Computed values

Crystal & Space group & Case & Method & Remark & Result \\
\hline
Sc₂SrO₄ & Cmcm & - & GW (G₀W₀@PBEsol) & - & calculated largest gap near EF 4.745 eV; calculated energy gap between occupied and unoccupied states 4.745 eV \\
Ag₂IrY₃ & P3̄m1 & - & r2SCAN meta-GGA & - & a-axis length 4.994 Å; length of lattice vector c 6.177 Å; density ρ 8.396 g/cm^3; ⟨dNN⟩ 3.024 Å; smallest interatomic separation 3.022 Å \\
In₂Mg₅Sr & Immm & - & r2SCAN meta-GGA & - & a-axis length 4.593 Å; b 8.518 Å; length of lattice vector c 10.91 Å \\
Au₅Ta(101̄0) surface & P6̄2m & thickness t = 8.5 Å & GGA-PBEsol & - & WF 5.3 eV \\
ordered RhZn₂Ge₀.₅Si₀.₅(112̄0) surface & P6̄m2 & thickness t = 4.1 Å & HSE06 hybrid DFT & - & density of states within about 0.2 eV of the Fermi energy 0.497 states/eV per atom \\
BaMo2F8 & Immm & - & GGA-PBEsol & not the ground state & formation energy from the elements -2.6 eV/atom \\
AuMg₂Ba(001) surface & Cmcm & thickness t = 8.4 Å & PBEsol+D3 & - & calculated bandgap 0.0 eV \\
Cu2FeSnS4 & I-42m & (100) surface, 13.5 Å film & GGA-PBEsol & not the ground state & magnetic moment per atom 0.5 Bohr magnetons per atom \\
Hf2Cu2GeSiBiSb & I212121 & - & r2SCAN+SOC & - & density of states within about 0.4 eV of the Fermi energy 0.227 states/eV per atom \\
SnSiO₃ & R3̄ & Snᵢ (q = 0), supercell of 30 atoms & HSE06 hybrid DFT & - & calculated largest gap near EF 1.003 eV; calculated energy gap between occupied and unoccupied states 0.974 eV \\
Si7C3 & I-4m2 & - & GFN1-xTB (tight binding) & - & density of states within about 0.4 eV of the Fermi energy 0.080 states/eV per atom \\
Zr₂Be₁₇ & R3̄m & V_Zr (q = 0), 38-atom supercell, Be-rich conditions & r2SCAN+SOC & - & defect formation enthalpy ΔHf 2.7 eV \\
Mn₂CrSbO₆ & P2₁/c & V_Sb (q = 0), supercell of 40 atoms & GGA-PBEsol & not the ground state & net spin magnetic moment per cell 47 μ_B; largest on-site spin moment 4.056 μ_B \\
TaCr2 & Fd-3m & - & GGA-PBEsol & - & density of states within about 0.4 eV of the Fermi energy 1.059 states/eV per atom \\
In₂Ag₃AuNi₆ & P3m1 & - & r2SCAN meta-GGA & - & average volume per atom 16 Å^3/atom \\
In₂Pd₉La & P4/mmm & V_Pd (q = 0) (site 1 of 4), supercell of 24 atoms & HSE06 hybrid DFT & - & density of states within about 0.4 eV of the Fermi energy 0.337 states/eV per atom \\